Calculated properties

## wurtzite GaSb (P63mc), -1.5% uniaxial strain along [11-20]
r²SCAN results
remark: doubtful: the cell may not be fully relaxed
volume: 29 A^3/atom